According to binary-encounter-Bethe (BEB) theory on G0W0 levels//ωB97X-D3(BJ), gaseous V(SMe)4 (name: tetrakis(methanethiolato)vanadium) (remark: not checked against measurements) has a total electron-impact ionization cross section at 10 eV of 0.771 Å², a total electron-impact ionization cross section at 12 eV of 3.33 Å², a total electron-impact ionization cross section at 15 eV of 7.62 Å², a total electron-impact ionization cross section at 20 eV of 15.4 Å², a total electron-impact ionization cross section at 30 eV of 25.7 Å² and a total electron-impact ionization cross section at 50 eV of 32.8 Å².